DFT results

| crystal | case | functional | remark | d_min(H–Hf), q = -5 [Å] | magnitude of the H displacement from its lattice site for defect charge -5 [Å] |
|---|---|---|---|---|---|
| tetragonal hafnia | H(O) center | hybrid DFT (HSE06) | this charge state isn't settled | 1.92 | 1.24 |